[PBEsol+SOC] ordered Mg₀.₅Zn₀.₅Ag (Fm3̄m), Au_Mg center, 1 out of 8: average DOS within approximately ±0.4 eV of the Fermi level = 0.280 states/eV per atom